First-principles data

| compound | symmetry | system | functional | remark | result |
|---|---|---|---|---|---|
| c-In2O3 | - | vacancy on the indium sublattice complexed with a zirconium-for-indium substitution (V(In)–Zr(In)) | hybrid DFT (HSE06) | Zr_In–v_In(+2) can rearrange into a lower defect; the host may rearrange around Zr_In–v_In(+2); the host may rearrange around v_In(+1) | binding energy E_b (Zr(In)⁺¹ + V(In)⁺¹ -> (Zr(In)-V(In))⁺², positive means attraction) 0.23 eV |
| Ni2CoBr6 | C2/m | - | hybrid DFT (HSE06) | - | theoretical monolayer energy gap 3.41 eV |
| Ba3MoN3 (0001) | P6_3/m | outermost layer Ba3MoN3, subsurface Ba3MoN3 | r2SCAN+rVV10 | - | directionally averaged tensile surface stress 1.2 N/m |
| GdGa0.875V0.125O3 | Pnma | chemically disordered alloy | r2SCAN+U | - | mean V–O NN distance 2.01 Å; mean Ga–O NN distance 1.99 Å |
| MoSeS | P63/mmc | random alloy | r2SCAN+rVV10 | - | enthalpy of formation -0.87 eV/atom |
| Pb2ZrTiO6 | R3m | Ru on Ti's site | r2SCAN with HSE06 band edges | - | E(+1/0) - E_VBM 1.85 eV; E_CBM - E(+1/0) 2.03 eV; E(0/-1) - E_VBM 2.29 eV; E_CBM - E(0/-1) 1.60 eV; E(-1/-2) - E_VBM 2.77 eV; E_CBM - E(-1/-2) 1.12 eV |
| Sr2V0.125Ti0.875O4 | I4/mmm | chemically disordered alloy | r2SCAN+U | - | enthalpy of formation -3.33 eV/atom |
| Cu2SiSe0.312S2.688 | Cc | chemically disordered alloy | DFT (r2SCAN) | - | mixing energy 3.2 meV/atom; interaction parameter Ω 0.069 eV per shared site; volumetric mass density 4.15 g/cm3; relative volume deviation from Vegard's law 0.0 % |
| ScCoGa2 (021) | Cmcm | outermost layer Sc, subsurface Ga | DFT (r2SCAN) | - | surface energy γ 1.57 J m-2 |
| Sr5Bi2O2 | P4/mmm | neutral vacancy on the oxygen sublattice (V(O)), O-rich chemical potentials | r2SCAN+rVV10 | - | ΔE_f without atomic relaxation 6.77 eV |
| LiNb3O8 | Cmcm | lithium-on-niobium antisite defect (Li(Nb)), Wyck. 4c, x/a = 0, y/b = 0.26, z/c = 0.25 | hybrid DFT (HSE06) | - | E(0/-1) - E_VBM 2.42 eV; E_CBM - E(0/-1) 1.73 eV |
| TlLuSe2 | R-3m | (10-14) surface, ending in Se over TlLu | r2SCAN+rVV10 | - | outward displacement of the outermost Se atoms relative to the slab centre -0.02 Å |
| polar orthorhombic HfO2 | Pca2_1 | tantalum-for-hafnium substitution complexed with a scandium-for-hafnium substitution (Ta(Hf)–Sc(Hf)) | DFT (r2SCAN) | some electrons of Sc_Hf–Ta_Hf(-4) may be the host's own | E(-2/-4) - E_VBM 4.60 eV |
| Ca2Zn3Si | Fmmm | (001) surface, ending in half a plane of Ca over ZnSi | DFT (r2SCAN) | - | surface energy γ 1.25 J m-2 |
| TiNbN2 | P4/mmm | neutral vacancy on the nitrogen sublattice (V(N)), Wyck. 1b, frac. coords. 0 0 0.5, N-rich environment | DFT (r2SCAN) | - | ΔE_f 1.72 eV |
| Sr6Te3SeS2 (131) | C2/m | outermost layer Sr6Te3SeS2, subsurface Sr6Te3SeS2 | r2SCAN+rVV10 | - | directionally averaged tensile surface stress 0.8 N/m |